formula & case & method & remark & ML thickness (top atom of uncoated substrate to top atom of film, leaving out H) [Å] \\
\hline
clean β-Ga2O3(010) slab & ordered monolayer of the carboxylic acid C9H18O2 (R-COOH → RCOO* + H*, R = octyl, H* on a surface anion), areal density 1.46 nm⁻², 1-molecule supercell & rev-vdW-DF2 & this kind of calculation missed its lab check & 3.6 \\
bare (111)-oriented rhodium surface & ordered monolayer of C6H6O (R-OH → RO* + ½ H2, R = phenyl), areal density 4.02 nm⁻², 2-molecule supercell & rev-vdW-DF2 & this kind of calculation missed its lab check; a ring has leant over, and binds through its carbons & 3.9 \\
bare AlN(10-10) & ordered monolayer of the sulfonic acid C10H5F17O3S (R-SO3H → RSO3* + H*, R = 1H,1H,2H,2H-perfluorodecyl, H* on a surface anion), 3.24 molecules per nm², 1 per cell & rev-vdW-DF2 & this kind of calculation missed its lab check & 14.2 \\
TiO2(101) (anatase, clean surface) & ordered monolayer of the carboxylic acid C12H22O2 (R-COOH → RCOO* + H*, R = undec-10-enyl, H* on a surface anion), areal density 2.58 nm⁻², 1-molecule supercell & rev-vdW-DF2 & this kind of calculation missed its lab check & 8.0 \\
clean TiC(100) surface & ordered monolayer of the thiol C6H6S (R-SH → RS* + ½ H2, R = phenyl), areal density 3.06 nm⁻², 2-molecule supercell & rev-vdW-DF2 & this kind of calculation missed its lab check & 4.5 \\
bare Ni(111) & ordered monolayer of the carboxylic acid C13H10O2 (R-COOH → RCOO* + ½ H2, R = biphenyl-4-yl), 4.81 molecules per nm², 2 per cell & rev-vdW-DF2 & this kind of calculation missed its lab check & 11.2 \\
clean RuAl(110) surface & ordered monolayer of the alkyne C14H26 (R-C≡CH → RCC* + ½ H2, R = dodecyl), areal density 3.19 nm⁻², 2-molecule supercell & rev-vdW-DF2 & this kind of calculation missed its lab check; r2SCAN+rVV10's magnetism here may be an artefact & 10.3 \\
Si(110), with one H on each top Si atom & ordered monolayer of the alkene C20H40 (Si-H* + R-CH=CH2 → Si-CH2CH2R*, R = octadecyl), 4.79 molecules per nm², 2 per cell & rev-vdW-DF2 & this kind of calculation missed its lab check & 21.9 \\
bare (0001)-oriented ruthenium surface & ordered monolayer of the carboxylic acid C19H38O2 (R-COOH → RCOO* + ½ H2, R = octadecyl), areal density 3.97 nm⁻², 1-molecule supercell & rev-vdW-DF2 & this kind of calculation missed its lab check & 18.8 \\
uncovered (110) surface of SnO2 with the rutile structure & ordered monolayer of the sulfonic acid C12H26O3S (R-SO3H → RSO3* + H*, R = dodecyl, H* on a surface anion), areal density 4.66 nm⁻², 2-molecule supercell & rev-vdW-DF2 & this kind of calculation missed its lab check; sensitive to the slab's thickness; not every molecule is bonded to the surface & 14.9 \\
clean GaN(10-10) surface & ordered monolayer of the amine C18H39N (R-NH2 → RNH2*, R = octadecyl), areal density 3.04 nm⁻², 1-molecule supercell & rev-vdW-DF2 & this kind of calculation missed its lab check; protons moved, so the layer isn't quite the equation's product & 13.9 \\
bare (111)-oriented aluminum surface & ordered monolayer of the carboxylic acid C13H26O2 (R-COOH → RCOO* + ½ H2, R = dodecyl), areal density 4.84 nm⁻², 1-molecule supercell & rev-vdW-DF2 & this kind of calculation missed its lab check & 15.3 \\